Computed values

r2SCAN+D3(BJ) gives PtNb₂Se₆ in #12 (under 1 GPa pressure) a maximum first-shell bond length around niobium of 2.732 Å and a volumetric change of -2.443 %.

DFT (LDA) predicts that NbV₅C₄ in #83 has an average DOS within approximately ±0.2 eV of the Fermi level of 0.545 states/eV per atom.

DFT (LDA) gives PtZrSe3Te in Pm an average DOS within approximately ±0.2 eV of the Fermi level of 0.201 states/eV per atom.

HSE06@PBE predicts that CuAu-ordered GaP₀.₅As₀.₅ (+2% (001) biaxial strain, out-of-plane dimension fixed) has a calculated lowest direct bandgap of 1.540 eV. In the lab, GaP0.5As0.5 (alloy, F-43m) shows a smallest direct gap of 2.04 eV (polycrystal, 1e+17 carriers per cm³, 300 K, electroreflectance).

DFT-PBEsol gives TiGeO₄ in #82 a cell volume per atom of 21.1 Å³ per atom.

DFT-PBEsol gives SrSe2 in Pnma (remark: doubtful: the k-mesh, or the interpolation on it, may be too coarse) a mean distance to the closest neighbouring atom of 2.722 Å, a length of lattice vector c of 5.130 Å and an average Se-site bond length (first coordination sphere) of 2.573 Å.

DFT (LDA) predicts that LaAlO in #129 (remark: doubtful: it includes the strain energy of another functional's geometry) has a heat of formation of -2.06 eV/atom.

hybrid DFT (HSE06) predicts that PrCoSi in P4/nmm (remark: doubtful: the cells may be in different spin or electronic states, so their differences needn't come from the stated change) has an average DOS within approximately ±0.2 eV of the Fermi level of 0.306 states/eV per atom and a DOS spin polarization near EF of 24.18 %.

PET-OMat-S (machine-learned potential) gives CaCrCoC2 in I-4m2 a frequency of the lowest Γ-point optical mode (negative values denote imaginary frequencies) of 110.8 cm-1.

DFT (r2SCAN) predicts that Ti₄GaSn in #187 (+1% equibiaxial strain in (0001)) has a perpendicular strain ε⊥ along the (0001) normal of -0.452 %.

MGGAC predicts that WTi₂IrO₈ in #35 (-1.5% axial strain in the [001] direction) has an average DOS within approximately ±0.4 eV of the Fermi level of 0.185 states/eV per atom.

SCAN+rVV10 predicts that TiNbAs in #129 has an average DOS within approximately ±0.2 eV of the Fermi level of 0.614 states/eV per atom.

PBEsol+DMFT predicts that TiMo₂Si₂C₅ in #156 has a long-time d-shell moment in the paramagnet (maximum over sites) of 0.172 μ_B, a largest unscreened (instantaneous) d-shell local moment of 1.743 μ_B and a quasiparticle mass renormalisation of 1.118.

DFT (r2SCAN) predicts that PdS2 in Pnnm (+2.4% biaxial strain in the (100) plane) has a maximum first-shell bond length around sulfur of 2.023 Å and a perpendicular strain ε⊥ along the (100) normal of -2.686 %.

r2SCAN+D3(BJ) predicts that C₁₀H₄F₃NO₂S in #14 (under 8 GPa pressure) (remark: doubtful) has a directional harmonic mean hole mass ⟨1/mh*⟩⁻¹ of 4.324 m0.

PET-OMAD-S (machine-learned potential) predicts that Pb₃HgS₄ in #123 has a cell volume per atom of 24.4 Å³ per atom.

DFT-PBEsol predicts that Nb₆V₅Ni in #71 has a compression modulus of 189 GPa.

hybrid DFT (HSE06) gives CaIn₂Bi₂ in #194 a C44 of 19.01 GPa, a VRH Poisson's ratio of 0.264, a longitudinal sound speed in the polycrystalline material of 3.071 km s⁻¹, a vt (polycrystal) of 1.740 km s⁻¹ and a Debye temperature derived from elastic moduli of 177.1 K.

PBEsol+SOC predicts that PuSi in #221 has an average DOS within approximately ±0.2 eV of the Fermi level of 2.560 states/eV per atom, a largest atomic spin magnetic moment of 4.636 μ_B, a largest orbital moment magnitude on any atom of 2.083 μ_B and an energy relative to the Pnma phase of 121.5 meV atom⁻¹.

hybrid DFT (HSE06) gives Rb2SnH5F in I4mm a cell volume per atom of 18.0 Å³ per atom.

HSE06+D3(BJ) predicts that TiSe₂ in #186 (under 2 GPa pressure) (remark: doubtful: the average over energy may be far from the value at the Fermi level itself, and can even change the other way) has an average DOS within approximately ±0.2 eV of the Fermi level of 0.151 states/eV per atom.

HSE03 predicts that Zr₂MnIr₂RuAl₂ in #115 has a calculated E_gap of 0.00 eV.

DFT (r2SCAN) gives RbRuF₆ in #166 an a-axis lattice constant of 7.680 Å, a length of lattice vector c of 7.531 Å, a ρ of 3.891 g/cm^3 and a mean distance to the closest neighbouring atom of 2.005 Å.

DFT-PBEsol predicts that V₂N in #141 has an average DOS within approximately ±0.2 eV of the Fermi level of 0.900 states/eV per atom.